| crystal | space group | system | functional | remark | top optical phonon [cm⁻¹] |
|---|---|---|---|---|---|
| Ge$_3$Se$_4$O$_2$ | P1 | +2.4% biaxial strain in the (010) plane, other dimensions held | PBEsol | without LO-TO splitting | 745 |
| SnSTe | I2$_1$2$_1$2$_1$ | -2% uniaxial strain along [100] | PBEsol | without LO-TO splitting | 314 |